With ωB97M-V//PBE0-D3(BJ), we obtain for the gas-phase reaction SnCl3(NEtMe) → SnCl3 + NEtMe (remark: not checked against measurements) a bond dissociation enthalpy at 298 K of 244.9 kJ mol⁻¹, a free energy change ΔG for the reaction at 298 K, 1 bar of 188 kJ mol⁻¹, a free energy change ΔG for the reaction at 500 K, 1 bar of 148 kJ mol⁻¹ and a free energy change ΔG for the reaction at 700 K, 1 bar of 109 kJ mol⁻¹.

Calculations on the gas-phase reaction Ta(SiH3)F4 → TaF4 + SiH3 with PBE0-D3(BJ) (remark: not checked against measurements) yield a bond dissociation enthalpy at 298 K of 219.4 kJ mol⁻¹ and a reaction entropy change at 298 K, 1 bar of 161 J/(mol K).

With ωB97M-V//PBE0-D3(BJ), we obtain for the gas-phase reaction ZrPh(OMe)3 → Zr(OMe)3 + Ph (remark: not checked against measurements) a bond dissociation enthalpy at 298 K of 342.1 kJ mol⁻¹, a free energy change ΔG for the reaction at 298 K, 1 bar of 289 kJ mol⁻¹, a free energy change ΔG for the reaction at 500 K, 1 bar of 249 kJ mol⁻¹ and a free energy change ΔG for the reaction at 700 K, 1 bar of 210 kJ mol⁻¹.

With ωB97M-V//PBE0-D3(BJ), we obtain for the gas-phase reaction TaCl4(Me-amd) → TaCl3(Me-amd) + Cl (Me-amd: N,N'-dimethylacetamidinato) a bond dissociation enthalpy at 298 K of 367.0 kJ mol⁻¹, a free energy change ΔG for the reaction at 298 K, 1 bar of 326 kJ mol⁻¹, a free energy change ΔG for the reaction at 500 K, 1 bar of 297 kJ mol⁻¹ and a free energy change ΔG for the reaction at 700 K, 1 bar of 267 kJ mol⁻¹.

With r2SCAN-D4//PBE0-D3(BJ), we obtain for the gas-phase reaction PMe2(NH2) → PMe2 + NH2 (remark: not checked against measurements) a bond dissociation enthalpy at 298 K of 314.4 kJ mol⁻¹.

With r2SCAN-D4//PBE0-D3(BJ), we obtain for the gas-phase reaction Co(SiCl3)(CO)4 → Co(CO)4 + SiCl3 (remark: not checked against measurements) a bond dissociation enthalpy at 298 K of 248.1 kJ mol⁻¹.

Calculations on the gas-phase reaction Zr(NMe2)3(OEt) → Zr(NMe2)2(OEt) + NMe2 with r2SCAN-D4//PBE0-D3(BJ) (remark: not checked against measurements) yield a bond dissociation enthalpy at 298 K of 339.2 kJ mol⁻¹.

With r2SCAN-D4//PBE0-D3(BJ), we obtain for the gas-phase reaction Ru(cod)(CO)3 → Ru(CO)3 + cod (cod: 1,5-cyclooctadiene) (remark: not checked against measurements) a bond dissociation enthalpy at 298 K of 243.9 kJ mol⁻¹.